At the r²SCAN+U level, Li₂BaMnV₂O₈ (space group P-3, #147) shows a r.m.s. amplitude of thermal vibration of Li along the c-axis at T = 298 K of 0.124 angstrom, an rms displacement of Li perpendicular to c at 298 K of 0.102 angstrom, a r.m.s. amplitude of thermal vibration of Ba along the c-axis at T = 298 K of 0.077 angstrom, an rms displacement of Ba perpendicular to c at 298 K of 0.098 angstrom, a r.m.s. amplitude of thermal vibration of Mn along the c-axis at T = 298 K of 0.074 angstrom and an rms displacement of Mn perpendicular to c at 298 K of 0.084 angstrom.
According to r2SCAN meta-GGA, SrLa₂O₄ (space group Pnma, #62) has a Sr a-axis RMS displacement at 298 K of 0.096 angstrom, an rms displacement of Sr along the b axis at 298 K of 0.107 angstrom, a r.m.s. amplitude of thermal vibration of Sr along the c-axis at T = 298 K of 0.094 angstrom, a La a-axis RMS displacement at 298 K of 0.081 angstrom, an rms displacement of La along the b axis at 298 K of 0.067 angstrom and a r.m.s. amplitude of thermal vibration of La along the c-axis at T = 298 K of 0.082 angstrom.
According to r2SCAN meta-GGA, Ag₄TeSe₅ (space group I4/m, #87) has a r.m.s. amplitude of thermal vibration of Ag along the c-axis at T = 298 K of 0.128 angstrom, an rms displacement of Ag perpendicular to c at 298 K of 0.121 angstrom, a r.m.s. amplitude of thermal vibration of Te along the c-axis at T = 298 K of 0.084 angstrom, an rms displacement of Te perpendicular to c at 298 K of 0.108 angstrom, a r.m.s. amplitude of thermal vibration of Se along the c-axis at T = 298 K of 0.152 angstrom and an rms displacement of Se perpendicular to c at 298 K of 0.136 angstrom.
According to r²SCAN+U, BaBi₃Fe₃TiO₁₂ (space group R3, #146) has a r.m.s. amplitude of thermal vibration of Ti along the c-axis at T = 298 K of 0.063 angstrom, an rms displacement of Ti perpendicular to c at 298 K of 0.068 angstrom, a r.m.s. amplitude of thermal vibration of O along the c-axis at T = 298 K of 0.085 angstrom and an rms displacement of O perpendicular to c at 298 K of 0.091 angstrom.
At the r2SCAN meta-GGA level, YNi2B2C (space group I4/mmm) shows a r.m.s. amplitude of thermal vibration of C along the c-axis at T = 298 K of 0.077 angstrom and an rms displacement of C perpendicular to c at 298 K of 0.072 angstrom.
At the r2SCAN meta-GGA level, rhombohedral NdOF (space group R-3m, #166) shows a r.m.s. amplitude of thermal vibration of Nd along the c-axis at T = 298 K of 0.065 angstrom, an rms displacement of Nd perpendicular to c at 298 K of 0.064 angstrom, a r.m.s. amplitude of thermal vibration of O along the c-axis at T = 298 K of 0.078 angstrom, an rms displacement of O perpendicular to c at 298 K of 0.075 angstrom, a r.m.s. amplitude of thermal vibration of F along the c-axis at T = 298 K of 0.086 angstrom and an rms displacement of F perpendicular to c at 298 K of 0.091 angstrom.
According to r²SCAN+rVV10, BaSn₂S₅ (space group Pccn, #56) has a S a-axis RMS displacement at 298 K of 0.104 angstrom, an rms displacement of S along the b axis at 298 K of 0.108 angstrom and a r.m.s. amplitude of thermal vibration of S along the c-axis at T = 298 K of 0.121 angstrom.
According to r2SCAN meta-GGA, YScO₃ (space group Ibca, #73) has an O a-axis RMS displacement at 298 K of 0.074 angstrom, an rms displacement of O along the b axis at 298 K of 0.074 angstrom and a r.m.s. amplitude of thermal vibration of O along the c-axis at T = 298 K of 0.073 angstrom.
According to r2SCAN meta-GGA, Zn2GeSiP4 (space group I-4) has a r.m.s. amplitude of thermal vibration of P along the c-axis at T = 298 K of 0.079 angstrom and an rms displacement of P perpendicular to c at 298 K of 0.078 angstrom.
At the r2SCAN meta-GGA level, Na₂CeS₃ (space group C2/m, #12) shows a S a-axis RMS displacement at 298 K of 0.106 angstrom, an rms displacement of S along the b axis at 298 K of 0.105 angstrom and a r.m.s. amplitude of thermal vibration of S along the c-axis at T = 298 K of 0.107 angstrom.
According to r2SCAN meta-GGA, CuInSnS₄ thiospinel (space group Imma, #74) has a Sn a-axis RMS displacement at 298 K of 0.083 angstrom, an rms displacement of Sn along the b axis at 298 K of 0.097 angstrom, a r.m.s. amplitude of thermal vibration of Sn along the c-axis at T = 298 K of 0.087 angstrom, a S a-axis RMS displacement at 298 K of 0.086 angstrom, an rms displacement of S along the b axis at 298 K of 0.089 angstrom and a r.m.s. amplitude of thermal vibration of S along the c-axis at T = 298 K of 0.087 angstrom.
At the r2SCAN meta-GGA level, K₂Zn(SeO₃)₂ (space group R-3m, #166) shows a r.m.s. amplitude of thermal vibration of O along the c-axis at T = 298 K of 0.122 angstrom and an rms displacement of O perpendicular to c at 298 K of 0.120 angstrom.
According to r2SCAN meta-GGA, MgTiIn2 (space group P4/mmm) has a r.m.s. amplitude of thermal vibration of Mg along the c-axis at T = 298 K of 0.095 angstrom, an rms displacement of Mg perpendicular to c at 298 K of 0.095 angstrom, a r.m.s. amplitude of thermal vibration of Ti along the c-axis at T = 298 K of 0.085 angstrom, an rms displacement of Ti perpendicular to c at 298 K of 0.085 angstrom, a r.m.s. amplitude of thermal vibration of In along the c-axis at T = 298 K of 0.085 angstrom and an rms displacement of In perpendicular to c at 298 K of 0.084 angstrom.
At the r2SCAN meta-GGA level, LiMgAlH₆ (space group P321, #150) shows a r.m.s. amplitude of thermal vibration of H along the c-axis at T = 298 K of 0.157 angstrom and an rms displacement of H perpendicular to c at 298 K of 0.150 angstrom.
At the r2SCAN meta-GGA level, Ru2SbAs3 (space group Pm) shows a Ru a-axis RMS displacement at 298 K of 0.055 angstrom, an rms displacement of Ru along the b axis at 298 K of 0.053 angstrom, a r.m.s. amplitude of thermal vibration of Ru along the c-axis at T = 298 K of 0.054 angstrom, a Sb a-axis RMS displacement at 298 K of 0.058 angstrom, an rms displacement of Sb along the b axis at 298 K of 0.061 angstrom and a r.m.s. amplitude of thermal vibration of Sb along the c-axis at T = 298 K of 0.060 angstrom.
At the r²SCAN+rVV10 level, TiMoTe3F (space group P3m1) shows a r.m.s. amplitude of thermal vibration of F along the c-axis at T = 298 K of 0.099 angstrom and an rms displacement of F perpendicular to c at 298 K of 0.197 angstrom.